Computed values

When an Al-on-Zn substitution (AlZn) in Cd<sub>7</sub>ZnTe<sub>8</sub> (F-43m, no. 216) (growth conditions most conducive to defect formation) is calculated with r²SCAN+rVV10 with HSE06 band edges, the formation energy (E<sub>F</sub> = E<sub>g</sub>/2) is -0.10 eV.
When the (114) surface of Ba3Cu2O5 (Immm) (ending in Cu over BaO) is calculated with r²SCAN, the calculated electronic band gap of the surface is 0.47 eV.